First-principles data

MoPd9Ag2 in P4/mmm, substitutional magnesium impurity at the silver site (Mg_Ag), 1 of 4 replaced
functional: PBEsol
average DOS within approximately ±0.4 eV of the Fermi level: 0.962 states/eV per atom

ZrCoNiZn in F-43m
functional: PBEsol
average DOS within approximately ±0.4 eV of the Fermi level: 0.742 states/eV per atom

Hf2Ga2Al in P4/mbm, neutral Al vacancy, 40-atom cell
functional: TM
average DOS within approximately ±0.4 eV of the Fermi level: 0.432 states/eV per atom

YMn2Ge2 in I4/mmm, neutral Ge interstitial, 25-atom cell
functional: HSE06
average DOS within approximately ±0.4 eV of the Fermi level: 0.315 states/eV per atom
electron spin polarization in an energy window around EF: -38.44 %
total spin magnetic moment of the cell: 37.91 μB
maximum spin magnetic moment on a single atom: 4.028 μB